rev-vdW-DF2 run on SiO2(101) (α-cristobalite, 4.9 single silanols/nm²), band of the C-C stretch of CH3 bonded to C (mixed with the skeletal bend at C bonded to three C and Hf; one mode per cell) at the reacting site after the step O-H* + Hf(MeCp)2Me(OMe) → O-Hf(MeCp)2(OMe)* + CH4, 1.6 nm² surface cell (remark: such values missed their lab check in r2SCAN+rVV10; the product may have lower forms) finished: harmonic frequency ω = 629 cm^-1
r2SCAN+rVV10 run on a-InGaZnO4 surface at a coverage of 6.9 OH/nm², band of the twist of CH2 bonded to C and N (mixed with the wag of CH2 bonded to C and N; the higher in wavenumber of 2 such; one mode per cell) at the reacting site before the step O-H* + O-SiH2(NEt2)* → (O)2SiH2* + HNEt2 (earlier: SiH2(NEt2)2 binds at O-H and loses NEt2 as HNEt2), 1.2 nm² surface cell (remark: such values missed their lab check in r2SCAN+rVV10; one small patch, and a learned potential made the glass) finished: harmonic frequency ω = 1359 cm^-1